Calculated properties

compound	space group	system	method	remark	result	observed
BiCu$_3$S$_3$	P2$_1$2$_1$2$_1$, No. 19	(100) plane strained biaxially by -1.2%	DFT (PBE)	-	hole mass (harmonic mean over directions) 0.704 m_e; energy relative to the unstrained cell 1.111 meV/atom; mean in-plane stress, positive in tension -0.633 GPa	-
GeSi$_4$	R3m, No. 160	-	GFN1-xTB (tight binding)	doubtful: the gap is so narrow that the bands may be inverted	hole mass (harmonic mean over directions) 0.293 m_e	-
potassium tetrafluoroaurate	I4/mcm, No. 140	-	DFT (PBE)	doubtful	hole mass (harmonic mean over directions) 3.647 m_e	-
W$_3$S$_5$Se	-	nanosheet	BLYP	doubtful	hole mass (harmonic mean over directions) 0.444 m_e	-
h-BN	P63/mmc	-1.6% uniaxial strain along [1-100]	non-SCC DFTB+LJ (tight binding)	doubtful	hole mass (harmonic mean over directions) 0.928 m_e	-
SrCN2	R-3m	on the lattice of CaCN2	optB88-vdW	-	hole mass (harmonic mean over directions) 0.726 m_e	-
GeSiO$_4$	F$\bar{4}$3m, No. 216	-	DFT (PBEsol)	doubtful	hole mass (harmonic mean over directions) 1.673 m_e	-
NbPb$_2$ScO$_6$	Pmm2, No. 25	+1.6% strain along the [010] axis, no transverse cell relaxation	DFT (LDA)	doubtful	hole mass (harmonic mean over directions) 0.503 m_e	-
anatase titania	-	-	r²SCAN+rVV10	-	hole mass (harmonic mean over directions) 1.432 m_e	hole mass = 0.8 m_e (anatase, 298 K)
LiCs$_2$SbI$_6$	Fm$\bar{3}$m, No. 225	(001) plane strained biaxially by -0.75%	PBE+D4	doubtful	hole mass (harmonic mean over directions) 0.902 m_e	-
AlIn$_2$GaO$_6$	R3, No. 146	-	DFT (r2SCAN)	-	hole mass (harmonic mean over directions) 1.905 m_e	-
potassium tetrabromopalladate	P4/mmm, No. 123	-	RPBE	doubtful	hole mass (harmonic mean over directions) 5.342 m_e	-